First-principles data

We ran PBEsol ΔSCF on r²SCAN+rVV10 geometries on a V atom (in C6H14O3V; bonded to 3 O, and to Si of the surface) of the adsorbed product of the step Si-H* + VO(OiPr)3 → Si-VO(OiPr)2* + iPrOH on Si(100)-(2×1), with one H on each dimer atom (coverage 0.85 per nm²) (remark: its lab check passed, but had no case like this; its calibration, in a metal, may not carry over; the product may have lower forms; less sure, as electrons probably drifted into a level that the hole pulls down; less sure for a transition metal in a compound) and found that its core-level V 2p3/2 binding energy (from the vacuum level of the adsorbate-free surface, calibrated to one measured line) is 519.87 eV.